Calculations on a sheet of CaSb2F12 (C2) (1 layer) with HSEsol yield an ionization potential of 12.48 eV.
With AM05, we obtain for the (110) surface of Cs5AuBr4 (I4/mmm) (14.4 Å film) an ionization potential of 4.41 eV.
With HSE12s, we obtain for the (010) surface of ScBi3O6 (P21/c) (9.2 Å film) an ionization potential of 6.09 eV.
Calculations on the (100) surface of AgAlO2 (Pna21) (5.3 Å film) with r2SCAN+D3(BJ)-ATM yield an ionization potential of 5.66 eV.